DFT results

At the rev-vdW-DF2 level, interstitial nitrogen just below the platinum (111) surface (N coverage 10.6 atoms/nm² (5 per cell), most weakly bound atom at its most stable subsurface site within 2.15 Å of the surface, the rest staying adsorbed) (remark: this method missed its lab check on pure metals; reference state: metastable, as a structure with two adatoms bonded lies lower) shows an energy referenced to nitrogen adsorbed on the surface of 0.19 eV.

At the BEEF-vdW on rescaled rev-vdW-DF2 geometries level, N absorbed interstitially below the stepped Mo(321) surface (N coverage 10.8 atoms/nm² (6 per cell), most weakly bound atom at its most stable subsurface site within 2.15 Å of the surface, the rest staying adsorbed) (remark: the same calculation in rev-vdW-DF2 missed its lab check on pure metals; metastable, as a structure with another adatom moved lies lower) shows an energy referenced to nitrogen adsorbed on the surface of 0.73 eV.

According to rev-vdW-DF2, subsurface interstitial N under the stepped Rh(211) surface (the most weakly bound atom of an adsorbed layer of 9.9 N atoms/nm² (7 per cell), with the others left on the surface, most stable site 2.15 to 4.3 Å deep) (remark: this method missed its lab check on pure metals; metastable, as a structure with another adatom moved lies lower; reference state: metastable, as a structure with two adatoms bonded lies lower) has an energy referenced to nitrogen adsorbed on the surface of 0.64 eV.

At the r²SCAN+rVV10 on rescaled rev-vdW-DF2 geometries level, interstitial nitrogen just below the Si/Ti-terminated (0001) surface of Ti5Si3 (least strongly bound atom of the N adlayer (10.4 nm⁻², 5 per cell), lowest-energy site at a depth of 2.15 to 4.3 Å, other adatoms remaining on the surface) (remark: the same calculation in rev-vdW-DF2 missed its lab check on pure metals; the slab may have a lower magnetic state; metastable, as a structure with one of the layer's atoms under the surface lies lower; reference state: metastable, as a structure with one of the layer's atoms under the surface lies lower) shows an energy referenced to nitrogen adsorbed on the surface of -3.37 eV.